DFT results

monoclinic Np2O2Br5 (C2/m) by r²SCAN+U => mean Bader charge (Np) 2.44 e, mean Bader charge (O) -1.05 e, mean Bader charge (Br) -0.56 e
rhombohedral TiZn7 (R-3m) by r2SCAN meta-GGA => mean Bader charge (Ti) 1.22 e, mean Bader charge (Zn) -0.17 e
monoclinic NaTlZn2Br6 (C2/c) by r²SCAN+rVV10 => mean Bader charge (Na) 0.88 e, mean Bader charge (Tl) 0.70 e, mean Bader charge (Zn) 1.04 e, mean Bader charge (Br) -0.61 e
cubic Rb4NaZn3F12 (Im-3m) by r2SCAN meta-GGA => mean Bader charge (Rb) 0.90 e, mean Bader charge (Na) 0.90 e, mean Bader charge (Zn) 1.59 e, mean Bader charge (F) -0.77 e
monoclinic AsP (P21/m) by r²SCAN+rVV10 => mean Bader charge (As) 0.08 e, mean Bader charge (P) -0.08 e
Li2BaSrH6 (Fm-3m) by r2SCAN meta-GGA => mean Bader charge (Li) 0.86 e, mean Bader charge (Ba) 1.36 e, mean Bader charge (Sr) 1.51 e, mean Bader charge (H) -0.77 e
rhombohedral Sr3Pt8Ga (R3m) by r2SCAN meta-GGA => mean Bader charge (Sr) 1.39 e, mean Bader charge (Pt) -0.58 e, mean Bader charge (Ga) 0.48 e
hexagonal Sr2PtSi3 (P6/mmm) by r2SCAN meta-GGA => mean Bader charge (Sr) 1.40 e, mean Bader charge (Pt) -1.71 e, mean Bader charge (Si) -0.37 e
monoclinic Ba4RhAg (C2/c) by r2SCAN meta-GGA => mean Bader charge (Ba) 0.92 e, mean Bader charge (Rh) -2.07 e, mean Bader charge (Ag) -1.61 e
monoclinic Si(PO4)(OH) (C2/c) by r2SCAN meta-GGA => mean Bader charge (H) 0.65 e, mean Bader charge (Si) 3.38 e, mean Bader charge (P) 3.94 e, mean Bader charge (O) -1.59 e
LuTc2 (P63/mmc) by r2SCAN meta-GGA => mean Bader charge (Lu) 1.51 e, mean Bader charge (Tc) -0.75 e
tetragonal Cs2MnBr4Cl2 (I4/mmm) by r²SCAN+U+rVV10 => mean Bader charge (Cs) 0.86 e, mean Bader charge (Mn) 1.52 e, mean Bader charge (Br) -0.51 e, mean Bader charge (Cl) -0.60 e
rhombohedral CsTl2LaI6 (R3) by r²SCAN+rVV10 => mean Bader charge (Cs) 0.84 e, mean Bader charge (Tl) 0.60 e, mean Bader charge (La) 1.89 e, mean Bader charge (I) -0.66 e
CaZr2Pd9 (P4/mmm) by r2SCAN meta-GGA => mean Bader charge (Ca) 1.32 e, mean Bader charge (Zr) 1.81 e, mean Bader charge (Pd) -0.55 e
orthorhombic Cu6Au5Ge (Immm) by r2SCAN meta-GGA => mean Bader charge (Cu) 0.31 e, mean Bader charge (Au) -0.38 e, mean Bader charge (Ge) 0.03 e
TiPd3Zn2 (P4/mmm) by r2SCAN meta-GGA => mean Bader charge (Ti) 1.34 e, mean Bader charge (Pd) -0.74 e, mean Bader charge (Zn) 0.44 e